DFT results

PBEsol on HSE06 geometries predicts that the vacancy–H complex (v_Ga–H_i) in InGaZnO4 (indium gallium zinc oxide) (space group P2/m) (Ga and Zn ordered in rows, charge -1, spin 1/2, about C1 symmetry, nucleus: Zn with 4 O at 1.96 to 2.00 Å, 2.0 Å from the atom with the most spin) (remark: this charge is never the stable one) has an eQV_zz/h (⁶⁷Zn) of 8.73 MHz and a local spin population from Voronoi analysis of 0.019 electrons.
DD-r2SCAN gives the F–H complex (F_i–H_i) in low quartz (silicon(IV) oxide) (net spin 1 μB at charge +1 and 0 μB at charge 0, in a metastable form at charge 0) (remark: such values missed their lab check) an E_em for electron capture at q = +1 (vertical, if radiative) of 6.17 eV, a vertical photoionisation energy for electron release from charge state 0 of 10.30 eV, a vertical emission energy for recombination of a valence band hole with the defect in charge state 0 of 0.28 eV and a vertical photoionization energy for hole emission from charge state +1 of 4.41 eV.